Simulation summary

At the PBE level, the (101) face of Na2Zn intermetallic (I4/mcm) (9.0 Å thin film) shows a mean NN distance of 2.911 angstrom, a height difference between the highest and lowest nuclei in the film of 7.486 angstrom and a minimum interatomic distance of 2.529 angstrom.
At the PBEsol level, neutral Va(Ge) in argutite (GeO2) (48 atoms/cell) (remark: doubtful: the moment doesn't fit the electron count, so bands are partly filled on this k-mesh) shows a net spin magnetic moment per cell of 3.774 μB and a maximum spin magnetic moment on a single atom of 0.412 μB.
According to PBE, the (11-20) face of InGa4P3As2 (R3m) (6.0 Å thin film) (remark: doubtful: it includes the strain energy of another functional's geometry) has a surface energy σ of 0.6 J m-2.
At the rVV10 level, a two-dimensional crystal of NiGaS2Br2 (Pmm2) (1-layer slab) (remark: doubtful) shows a net spin moment of 0.0 Bohr magnetons per atom.
According to PBE+D3(BJ), a two-dimensional crystal of HfSn2S6 (hafnium tin sulfide) (R-3) (1-layer slab) has an ionization energy of 6.8 eV.
According to PBEsol, the (110) face of Fe2RhCo intermetallic (P4/mmm) (4.1 Å thin film) has an electronic density of states near the Fermi level (within about 0.2 eV) of 0.719 states/eV per atom, a spin polarisation near the Fermi level of -52.68 % and a maximum spin magnetic moment on a single atom of 2.968 μB.
At the PET-OMAD-S (machine-learned potential) level, TaP (tantalum phosphide) (P-6m2) shows a cell volume per atom of 15 Å³/atom.
At the PBE level, the (11-20) face of layered LiMoO2 (R-3m) (8.3 Å thin film) shows an electron work function of 3.2 eV.
At the PBEsol level, SnSb (tin antimonide) (P4/mmm) shows an electronic density of states near the Fermi level (within about 0.2 eV) of 0.541 states/eV per atom.
At the PBEsol level, Ge(Ga) (4-fold site) in GaVC2 (gallium vanadium carbide) (P3m1) (1 in every 8 substituted) shows an electronic density of states near the Fermi level (within about 0.4 eV) of 0.392 states/eV per atom.
At the PBE+D3(BJ) level, a sheet of Bi2Te3-type In2Te3 (R-3m) (3 layers) shows a cleavage energy of 0.5 J m-2.
At the PBE level, V3TaNb2C6 (vanadium tantalum niobium carbide) (P-6) (remark: doubtful: it includes the strain energy of another functional's geometry) shows a ΔH_mix relative to VTaC2 (P-6) and VNbC2 (P-6) of 5.871 meV/atom.
According to PBEsol, a two-dimensional crystal of SbVSe4 has an electronic density of states near the Fermi level (within about 0.4 eV) of 0.529 states/eV per atom, a spin polarisation near the Fermi level of 19.72 % and a maximum spin magnetic moment on a single atom of 0.321 μB.
At the PBE level, neutral Li(i) in ordered Ge0.4Si0.6 (R3m) (40 atoms/cell) shows a calculated largest gap near EF of 0.497 eV and a calculated E_LUMO − E_HOMO of 0.000 eV.
At the PW91 level, Al2GaB3N3P3 (P31m) shows a calculated bandgap of 1.0 eV.
At the r2SCAN level, BaSrTiSnO6 (I-4) (remark: doubtful) shows an effective mass of electrons of 3.29 m0.